When a Ga-for-Sn substitution in half-Heusler TaCoSn is calculated with r2SCAN with HSE06 band edges, the acceptor level (0/-1) above E_v is 0.02 eV and the acceptor level (0/-1) below E_c is 1.50 eV.
When the O vacancy in Pb2ZrTiO6 (PZT 50/50) [#99] (site 1b, x/a = 0.5, y/b = 0.5, z/c = 0.41) is calculated with r2SCAN with HSE06 band edges (remark: further charges may be stable), the double donor level (+2/+1) above E_v is 3.01 eV, the double donor level (+2/+1) below E_c is 0.00 eV, the donor level (+1/0) above E_v is 3.01 eV and the donor level (+1/0) below E_c is 0.00 eV.